First-principles data

MnB2 (manganese diboride) (space group P6/mmm), (0001) biaxial strain, ε_∥ = +3%, ε_⊥ = 0 / SevenNet-l3i5 (machine-learned potential) / total energy per atom referenced to zero strain 29.67 meV per atom / ⟨σ_∥⟩ (tension positive) 19.70 GPa
Sc6InN7 (scandium indium nitride) (space group Immm), [010] axis strained by -4.5%, remaining dimensions unchanged / PBE (remark: doubtful) / total energy per atom referenced to zero strain 32.07 meV per atom
ScAlN2 (scandium aluminum nitride) (space group R-3m), +1% (11-20) biaxial strain / PET-OMat-S (machine-learned potential) / total energy per atom referenced to zero strain 2.927 meV per atom / ⟨σ_∥⟩ (tension positive) 4.732 GPa
Cd2SeTe (space group R3m), -1.5% (0001) biaxial strain / PET-OMat-S+D3(BJ) (machine-learned potential) / total energy per atom referenced to zero strain 3.180 meV per atom / ⟨σ_∥⟩ (tension positive) -1.100 GPa
cubic disilver oxide, (001) biaxial strain, ε_∥ = -2.4%, ε_⊥ = 0 / PET-OMAD-S+D3(BJ) (machine-learned potential) / total energy per atom referenced to zero strain 11.76 meV per atom / ⟨σ_∥⟩ (tension positive) -4.882 GPa
WMo2CrN4 (tungsten molybdenum chromium nitride) (space group P3m1), under uniaxial strain of -1.5% in the [0001] direction / PET-OMat-S (machine-learned potential) / total energy per atom referenced to zero strain 3.976 meV per atom / uniaxial stress (tension positive) -9.170 GPa
InGa2AlP4 (indium gallium aluminum phosphide) (space group P-4m2), [001] axis strained by +4.5%, remaining dimensions unchanged / PBEsol / total energy per atom referenced to zero strain 15.76 meV per atom / uniaxial stress (tension positive) 5.248 GPa
Sn4S5Se3 (space group Cm), [010] axis strained by -3.6%, remaining dimensions unchanged / PET-OMat-S (machine-learned potential) / total energy per atom referenced to zero strain 8.107 meV per atom / uniaxial stress (tension positive) -2.998 GPa
Lu-Mn-Ni-In compound LuMnNi4In2 (space group R-3m), (0001) biaxial strain, ε_∥ = +1.6%, ε_⊥ = 0 / PET-OMat-S (machine-learned potential) / total energy per atom referenced to zero strain 6.583 meV per atom / ⟨σ_∥⟩ (tension positive) 4.169 GPa
PdSeS (space group Pca21), under +2.25% shear between [010] and [001] / PBEsol / total energy per atom referenced to zero strain 0.180 meV per atom / tangential stress 0.131 GPa
L12 Pt3Sn (space group Pm-3m), -2.25% biaxial strain in the (110) plane / PET-OMAD-S (machine-learned potential) / total energy per atom referenced to zero strain 12.89 meV per atom / ⟨σ_∥⟩ (tension positive) -5.326 GPa
CaCu2O2 (calcium copper oxide) (space group I41/amd), [110] axis strained by +1.6%, remaining dimensions unchanged / r2SCAN / total energy per atom referenced to zero strain 0.825 meV per atom / uniaxial stress (tension positive) 1.623 GPa
fluorite-type scandium(II) hydride, +2% (001) biaxial strain / PET-OMAD-S (machine-learned potential) / total energy per atom referenced to zero strain 3.506 meV per atom / ⟨σ_∥⟩ (tension positive) 3.115 GPa
Y4Ti3SnO14 (yttrium titanium tin oxide) (space group R-3m), under +4.5% shear between [1-100] and [11-20] / PET-MAD-S 1.6 (machine-learned potential) / total energy per atom referenced to zero strain 8.301 meV per atom / tangential stress 4.933 GPa
FeAs4 (space group C2/c), +4.5% biaxial strain in the (100) plane / SevenNet-l3i5 (machine-learned potential) / total energy per atom referenced to zero strain 30.36 meV per atom / ⟨σ_∥⟩ (tension positive) 5.689 GPa
SnGeO4 (space group P2/c), +2% (001) biaxial strain / rigid-ion Morse (force field) / total energy per atom referenced to zero strain 10.57 meV per atom / ⟨σ_∥⟩ (tension positive) 7.707 GPa